Calculated properties

* the reaction Ir(CH3NC(CH3)NCH2)(CO)2* → Ir(CO)2* + CH3NC(CH3)NCH2* on Ir(111): harmonic transition-state theory on r²SCAN+rVV10//rev-vdW-DF2 (remark: the same calculation in rev-vdW-DF2 missed its lab check on barriers) log10(k1/s⁻¹), forward step, T = 200 °C 9.2, log10(k1/s⁻¹), forward step, T = 300 °C 9.7, log10(k1/s⁻¹), forward step, T = 400 °C 10.1, 300 °C reverse rate constant per site at unit coverages, log10(k/s⁻¹) 7.3